Simulation summary

Q: What does RPBE//r²SCAN+rVV10 give for the reaction SiMe3(NHSiMe3) → SiMe3* + NHSiMe3* (SiMe3(NHSiMe3) = hexamethyldisilazane) on Ru(0001) (clean surface) (A = 1.01 nm² per cell) (remark: r2SCAN+rVV10 missed its lab check on barriers; from a constrained structure, not a true saddle)?
A: The activation barrier from the adsorbed state is 1.30 eV and the saddle-point energy relative to the isolated reactants is 2.12 eV.

Task: estimate the r²SCAN+rVV10 result for the reaction O-H* + MoCl5 → O-MoCl4* + HCl at a full inhibitor layer of acetylacetone (enol) (bound by Hacac + OH* → C5H7O2* + H2O; 3.0 per nm²) on hydroxylated m-ZrO2(-111) with 4.5 bridging OH/nm² (A = 1.33 nm² per cell) (remark: not checked against measurements; an unconfirmed saddle; the adsorbed precursor is ionized, so this holds only at about one per cell).
Answer: activation barrier from the adsorbed state 1.86 eV

Task: estimate the r²SCAN+rVV10 result for the reaction Ga-O-H* + HfCl4 → Ga-O-HfCl3* + HCl (next cycle's ligand exchange; following O-H* + GaMe3 → O-GaMe2* + CH4 and then O-GaMe2* + H2O → O-GaMe(OH)* + CH4 and then O-GaMe(OH)* + H2O → O-Ga(OH)2* + CH4; the grafted Ga is bonded to one O and one OH of the surface) on hydroxylated (101) surface of α-cristobalite SiO2, 4.9 OH nm⁻², all single silanols (A = 1.63 nm² per surface cell) (remark: this method missed its lab check on barriers).
Answer: activation energy from the adsorbed state 1.05 eV, energy of the transition state above the separated reactants -0.73 eV, activation energy of the reverse reaction starting from the adsorbed products 0.01 eV and maximum uphill energy along the full pathway through desorption, from any state to any later one 1.37 eV

Task: estimate the RPBE//r²SCAN+rVV10 result for the reaction SiH4(g) + Cl* → H* + SiH3Cl(g) (exchange with a surface group; the two bonds swap partners) at a surface Si atom on Cl/Si(001)-(2×1) with ε∥ = +3.0% (A = 2.51 nm² per surface cell) (remark: not checked against measurements).
Answer: activation energy from the adsorbed state 1.95 eV, energy of the transition state above the separated reactants 2.03 eV, activation energy of the reverse reaction starting from the adsorbed products 1.38 eV and maximum uphill energy along the full pathway through desorption, from any state to any later one 2.03 eV

Task: estimate the ωB97M-V//r²SCAN+rVV10 with a CCSD(T) cluster correction result for the reaction F* + H* → HF(g) (recombinative desorption) at the two atoms of one dimer (Ge-F and Ge-H) on H-terminated Si(001)-(2×1) except at the reaction site (A = 2.36 nm² per surface cell) (remark: r2SCAN+rVV10 missed its lab check on barriers).
Answer: activation energy barrier (E_a) 2.03 eV, activation energy of the reverse reaction starting from the adsorbed products 0.47 eV and maximum uphill energy along the full pathway through desorption, from any state to any later one 2.03 eV

Q: What does r²SCAN+rVV10 give for the reaction O-Sn(NMe2)3* → O-SnH(NMe2)2* + MeN=CH2 (β-hydride elimination; following O-H* + Sn(NMe2)4 → O-Sn(NMe2)3* + HNMe2; the grafted Sn is bonded to one O and one OH of the surface) on hydroxylated rutile SnO2(110) with 4.7 terminal and 4.7 bridging OH groups per nm² (A = 1.29 nm² per surface cell) (remark: not checked against measurements; a lower path may exist; other bonds change too; sensitive to the slab's thickness)?
A: The reaction barrier referenced to the starting point of the path is 1.86 eV and the activation energy of the reverse reaction starting from the adsorbed products is 1.00 eV.

Task: estimate the r²SCAN on r²SCAN+rVV10 geometries result for the reaction Si-O + H2O → Si-OH + H-O of one molecule with one Si-O bond in amorphous Al2SiO5 network (at a 1.66 Å scissile bond chosen as representative, where the attacked silicon has 4 O ligands and the leaving oxygen binds 1 Si and 2 Al at 106° and 116° to the bond) (remark: barely checked against measurements; a learned potential made the glass; other bonds change too; probably about 0.2 eV too low, to judge by coupled cluster on molecules; the search is unsure in glasses with a metal; the highest of 2 saddles; includes the molecule's move from another atom, where it may react more easily; the attacked bond doesn't fully break; a higher saddle may lie on the way).
Answer: transition-state energy above the molecule's lowest state beside the bond 2.18 eV

Q: What does RPBE//r²SCAN+rVV10 give for the ligand transfer F* + GeCl4 → Cl* + GeFCl3, which hands Cl to a top Al atom (originally bonded to 5 F) on five-coordinate site of α-AlF3(01-12) (surface area of 1.92 nm² per cell) (remark: r2SCAN+rVV10 missed its lab check on barriers; a lower path may exist)?
A: The activation energy from the adsorbed state is 0.59 eV, the ΔE_TS (relative to the separated reactants) is 0.93 eV and the E_a,rev (from the adsorbed products) is 0.03 eV.

Q: What does rev-vdW-DF2//r²SCAN+rVV10 give for the reaction AsH3 → AsH2* + H* on a-Al2O3 with a surface OH coverage of 7.2 per nm² (A = 1.11 nm² per cell) (remark: r2SCAN+rVV10 missed its lab check on barriers; one patch of a glass that a learned potential made; the slab has a lower form)?
A: The activation barrier from the adsorbed state is 1.88 eV and the saddle-point energy relative to the isolated reactants is 1.53 eV.

Task: estimate the r²SCAN+rVV10 result for the reaction Ru(CO)3(tmm·H)* + H2 → RuH(CO)3(tmm·H)* + H* (with that H on an atom that held the fragment) on β-Si3N4(0001) with 6.0 OH and 6.0 NH per nm², carrying the product of O-H* + Ru(tmm)(CO)3 → O-Ru(CO)3(tmm·H)* (A = 1.50 nm² per cell) (remark: not checked against measurements; the slab has a lower form).
Answer: activation barrier from the adsorbed state 0.94 eV, saddle-point energy relative to the isolated reactants 0.86 eV and reaction energy from the separated reactants to the adsorbed products 0.13 eV

Q: What does rev-vdW-DF2//r²SCAN+rVV10 give for the reaction NH3(g) + CH3* → NH2* + CH4(g) (exchange with a surface group; the molecule's H atom bonds to the surface group's C atom, and the rest of the molecule stays on the surface) at a surface Ga atom on otherwise H-covered GaN(0001), with one Si atom in the nearest like top site that isn't bonded to the site (H on three top atoms in four, a neighbouring Ga bears H, 1.05 nm² cell) (remark: not checked against measurements)?
A: The activation energy from the adsorbed state is 1.42 eV, the energy of the transition state above the separated reactants is -0.30 eV and the activation energy of the reverse reaction starting from the adsorbed products is 0.21 eV.

Task: estimate the ωB97M-V//r²SCAN+rVV10 with a CCSD(T) cluster correction result for the reaction SiH2Cl2(g) + H* → SiHCl2* + H2(g) (exchange with a surface group; the two bonds swap partners) at a surface Ge atom on hydrogen-terminated Ge(110) surface (A = 1.36 nm² per surface cell) (remark: not checked against measurements).
Answer: activation energy from the adsorbed state 2.52 eV, energy of the transition state above the separated reactants 2.25 eV, activation energy of the reverse reaction starting from the adsorbed products 2.66 eV and maximum uphill energy along the full pathway through desorption, from any state to any later one 2.52 eV